Calculations on a sheet of In2Ga2S3Se in Cm (2 layers) with r²SCAN+D3(BJ) yield a theoretical band gap of 1.95 eV.
With PET-OMat-S (machine-learned potential), we obtain for a (110)-oriented surface of Mg2PdBi in P4/mmm (thickness t = 7.0 Å) a surface energy of 0.55 J/m2.